Calculations on MoO2Cl2 adsorbed on a full inhibitor layer of hexanethiol (bound by HexSH → C6H13* + S* + ½ H2; 2.6 per nm²) on Mo(110) (clean surface) (1.54 nm² cell) with r2SCAN+rVV10 (remark: the inhibitors move aside, over an unknown barrier) yield a nearest-neighbour distance from the molecule's O to surface Mo of 2.07 Å, a nearest-neighbor distance from the molecule's Mo to inhibitor S of 2.48 Å, a vertical position of the precursor's Mo atom relative to the topmost non-hydrogen atom of the unperturbed layer, positive above of -3.5 Å and a q_Bader of the adsorbed molecule of -1.26 e.